DFT-HSE06 predicts that the (100) surface of Pt7ZnSi2 (I4/mmm) (5.9 Å film) has a calculated electronic band gap of 0.00 eV.

DFT-HSE06 gives the (001) surface of TaAl (I41/amd) (10.7 Å film) a calculated electronic band gap of 0.00 eV. As measured, bulk TaAl (phase not stated) has a band gap of 0 eV (metallic, no gap).

HISS predicts that TaPd(110) surface (#123) (7.9 Å film) has a calculated electronic band gap of 0.00 eV.

HSEsol gives NaIrS2 (#164) a calculated electronic band gap of 2.15 eV.

DFT-HSE06 gives CuNiO2 (#98) a calculated electronic band gap of 0.00 eV. As measured, CuNiO2 (phase not stated) has a band gap of 2.4 eV (sol-gel film on p-Si).

DFT-r2SCAN gives a slab model of the (100) surface of Pd8CuIn2 (about 13 Å thick (on the ordered crystal's own axes), with Sn for the outermost In) a calculated electronic band gap of 0.00 eV.

DFT-r2SCAN gives ordered CdS0.5Se0.5(110) surface (#141) (5.9 Å film) a calculated electronic band gap of 0.00 eV.

DFT-PBEsol predicts that PtPd2Al(101) surface (#140) (8.9 Å film) has a calculated electronic band gap of 0.00 eV.

DFT-HSE06 predicts that Zr2Co2Au(100) surface (#127) (10.3 Å film) has a calculated electronic band gap of 0.00 eV.

DFT-HSE06 predicts that HfSi2C3(100) surface (#44) (8.0 Å film) has a calculated electronic band gap of 1.57 eV.

HISS gives a slab model of the (10-10) surface of Hf6Sb2As (about 13 Å thick (on the ordered crystal's own axes)) a calculated electronic band gap of 0.00 eV.

optPBE-vdW predicts that YSc2Ni3(110) surface (#123) (4.5 Å film) has a calculated electronic band gap of 0.00 eV.

vdW-DF-cx predicts that La2Y3Pt2 (#2) has a calculated electronic band gap of 0.00 eV.

DFT-HSE06 predicts that KScSe2(11-20) surface (#160) (5.9 Å film) has a calculated electronic band gap of 2.35 eV.

MS-B86bl gives ZrRhAs(010) surface (#62) (7.8 Å film) a calculated electronic band gap of 0.00 eV.

DFT (LDA) predicts that Mg2Sc2Pt3 (#166) has a calculated electronic band gap of 0.00 eV.